interstitial H in amorphous In-Ti oxide (In:Ti = 5:1) (charge +1, as a hydroxyl whose O is bonded to In at 2.10 Å, In at 2.22 Å, In at 2.65 Å, with the next O 1.47 Å from H) was studied in r²SCAN (remark: a learned potential made the glass; this method's wavenumbers just missed their lab check), where its harmonic O-H stretching frequency equals 2457 1/cm, its R_O-H equals 1.030 Å and its net atomic charge of H from Bader analysis equals 0.62 e. Within r²SCAN, an O atom (bonded to 4 Zn at 1.89 to 1.97 Å) in amorphous oxide of Ga and Zn in the atomic ratio 1:2 (non-defective cell, melt-quench realization 6) (remark: such values missed their lab check; a learned potential made the glass) is found to have a ¹⁷O C_Q of -1.82 MHz and a quadrupolar asymmetry parameter ηQ of 0.71. A B interstitial (B(i)) in Ni2 Si1 in Pnma (other low-energy B site, coordination shell 6 Ni + 3 Si, distance to nearest ideal Si position 1.30 Å) was studied in RPBE on rescaled r2SCAN geometries (remark: not checked against measurements), where its E − E_ref (no ZPE, ref. = most stable site in r2SCAN, with B adjacent to 5 Ni + 3 Si) equals 0.08 eV. An O atom (bonded to 2 Ga and 1 Zn; 3.56 Å from the defect) at an O vacancy holding two H (charge +2; as one H on metal and a hydroxyl; the missing O was bonded to 1 Ga and 3 Zn; nearest metals Ga at 1.6 Å, Zn at 2.1 Å, Zn at 2.1 Å, Zn at 2.6 Å and In at 3.4 Å) in In-Ga-Zn oxide (amorphous, 1:3:6 metal atomic ratio) was studied in r²SCAN (remark: not checked against measurements; a learned potential made the glass; without the cell's charged background, about 0.2 eV higher per unit of positive charge; with the core hole its sign may differ), where its initial-state O 1s core-level binding energy shift relative to the O average in the defect-free film equals 0.25 eV and its defect-induced initial-state shift in the O 1s binding energy of the same atom equals 0.78 eV. Ti migration by the vacancy mechanism in RhAl in Pm-3m (on Al's site, paired with a vacancy of Al) was studied in PBEsol on r2SCAN geometries (remark: not checked against measurements; activation energies built on it missed their lab check), where its migration barrier in all three dimensions equals 2.78 eV and its peak energy of the highest impurity–vacancy exchange step, measured from the most strongly bound impurity–vacancy pair equals 2.78 eV. Within transition-state theory on rev-vdW-DF2//r2SCAN+rVV10, the reaction H(g) + NH2* → NH* + H2(g) (abstraction by a radical) at a surface C atom on otherwise H-passivated C(111) diamond surface (adjacent C-H group, surface supercell of 0.88 nm²) (remark: r2SCAN+rVV10 missed its lab check on barriers) is found to have a log10(rate/s⁻¹) per free site from the gas at 1 Torr, 700 °C of 5.1, a log10(rate/s⁻¹) per free site from the gas at 1 Torr, 900 °C of 5.1 and a log10(rate/s⁻¹) per free site from the gas at 1 Torr, 1100 °C of 5.1. the gas-phase protolysis WHCp2I + HI → WCp2I2 + H2 was studied in transition-state theory with Eckart tunneling on r2SCAN-D4//ωB97X-D3(BJ) (remark: the same calculation in ωB97M-V missed its lab check on rates), where its log10 of the high-pressure-limit rate constant (cm³ molecule⁻¹ s⁻¹) at 100 °C equals -28.7, its log10 of the high-pressure-limit rate constant (cm³ molecule⁻¹ s⁻¹) at 200 °C equals -25.3, its log10 of the high-pressure-limit rate constant (cm³ molecule⁻¹ s⁻¹) at 300 °C equals -23.1 and its log10 of the high-pressure-limit rate constant (cm³ molecule⁻¹ s⁻¹) at 400 °C equals -21.5. Within PBE0-D3(BJ)/SMD//B3LYP-D4 with no outer waters, the aqueous conversion of [Ta(C4H3O6)(OH)4]²⁻ (distorted octahedral, singlet, ligand bound by 1 alcohol O and 1 carboxyl O, protonated at alcohol O) to [TaO(C4H3O6)(OH)2]²⁻ (octahedral, singlet, ligand bound by 1 alcohol O and 2 carboxyl O, protonated at alcohol O) (balanced by liquid water; ligand, in any protonation state: L-tartrate) (remark: not checked against measurements) is found to have a standard free energy change ΔG° at 25 °C of -8.2 kJ/mol. The vacancy–Si complex (V(N)–Si(Al)) in 2H-AlN (overall spin moment 0 μB when the defect charge is -2, 1 μB when it is -3) was studied in HSE06 + one-dimensional multiphonon theory (remark: one charge is never the lowest (negative U); one vibration describes it poorly; such values missed their lab check badly, and real capture can be far faster), where its electron trapping cross-section at 300 K, direct multiphonon mechanism, trap charge -2 before capture equals 6.7e-22 cm², its electron trapping cross-section at 150 K, direct multiphonon mechanism, trap charge -2 before capture equals 2.8e-24 cm², its electron trapping cross-section at 450 K, direct multiphonon mechanism, trap charge -2 before capture equals 8.2e-21 cm², its Cn (300 K, direct multiphonon capture, defect charge q = -2 before capture) equals 1.4e-14 cm³/s and its thermal activation energy of σn near 300 K, electron capture at q = -2 equals 0.18 eV. Ba1 O3 Zr1 in Pm-3m (cubic perovskite, [100] uniaxial-stress tensile loading, transverse and shear stresses relaxed) was studied in r²SCAN (remark: past the first instability in r2SCAN), where its dilatation at 20% applied strain in tension equals 12.9 %, its dilatation at 22.5% applied strain in tension equals 14.7 %, its dilatation at 25% applied strain in tension equals 16.5 % and its dilatation at 27.5% applied strain in tension equals 18.3 %. Within r2SCAN ΔSCF on r2SCAN+rVV10 geometries, an N atom (in a molecule with no bond to the surface; bonded to 2 C and Ta; N-C 1.45 Å, N-Ta 2.04 Å; one of 4 alike) of intact adsorbed Ta(NMe2)5 on (0001) face of beta-Si3N4 bearing 6.0 NH2 and 6.0 NH species per square nanometre (adsorbed at an areal density of 0.67/nm²) (remark: its lab check passed, but had no case like this) is found to have an EB(N 1s) (adsorbate-free surface E_vac = 0, calibrated to one experimental line) of 401.96 eV, a N 1s binding energy shift relative to the substrate peak of 1.54 eV, an initial-state contribution to the N 1s core-level shift relative to the substrate peak of 1.32 eV and a core-hole screening contribution to the N 1s BE shift relative to the substrate signal of 0.22 eV. An H that isn't a hydroxyl's at an O vacancy holding one H (charge 0; with one electron trapped on metals) in melt-quenched amorphous InGaZnO4 (quench rate 3 K/ps) was studied in r²SCAN (remark: not checked against measurements; a learned potential made the glass; such forms are almost never the stable ones; most sites may ionize in a larger cell; some sites aren't minima in HSE06; some sites have a separate and much higher structure than the next lower charge's), where its mean ¹H A_iso over 13 sites equals 80 MHz, its ¹H isotropic hyperfine coupling a_iso (lowest of 13 sites) equals 7.0 MHz, its maximum isotropic hfc constant for ¹H (13 sites) equals 195 MHz, its 1σ spread in A_iso(¹H) across 13 sites equals 62 MHz, its isotropic ¹H hyperfine coupling, mean over the 3 sites where it's bonded to 1 In and 1 Ga equals 58 MHz and its isotropic ¹H hyperfine coupling, mean over the 3 sites where it's bonded to 1 In and 1 Zn equals 103 MHz. Within rev-vdW-DF2, an ordered monolayer of the phosphonic acid C8H19O3P (R-PO(OH)2 → RPO3* + H2, R = octyl) on (111) face of bare silver (molecular coverage 3.97 nm⁻², 2 per periodic cell) (remark: this kind of calculation missed its lab check) is found to have a monolayer height, measured from the uncoated surface's highest atom to the molecules' highest atom with H omitted of 10.0 Å. the cleavage of CH3CH(CH3)CH3* into CH3CH(CH2)CH3* and H* on Al/Cu-terminated η2-CuAl(001) (setting with b shortest and a longest) was studied in r2SCAN+rVV10//rev-vdW-DF2 (remark: the same calculation in rev-vdW-DF2 missed its lab check), where its ETS − EIS, with the adsorbed reactant as initial state equals 1.44 eV and its ETS − E(gas-phase reactant) equals 1.03 eV. interstitially incorporated Ag in amorphous HfSiO4 (q = +1, EF = Eg/2 above the VBM, average of the lowest-energy sites of all cells) was studied in HSE06 on r2SCAN geometries (remark: not checked against measurements; a learned potential made the glass), where its E_sol vs. isolated Ag atom equals -1.91 eV. An O atom (neighbours In at 2.09 Å (which has 6 O), In at 2.20 Å (6 O), In at 2.23 Å (6 O), In at 2.53 Å (5 O); 2.5 Å from the defect) at an O vacancy holding two H (charge 0; as two H on metals; the missing O was bonded to 2 In and 1 Ga; nearest metals Ga at 2.0 Å, In at 2.0 Å, In at 2.2 Å, Ga at 3.2 Å and Ga at 3.4 Å) in In-Ga-Zn oxide (amorphous, 3:2:1 metal atomic ratio) was studied in HSE06 on r2SCAN geometries (remark: such values missed their lab check; a learned potential made the glass), where its ¹⁷O C_Q equals 3.77 MHz and its quadrupolar asymmetry parameter ηQ equals 0.12.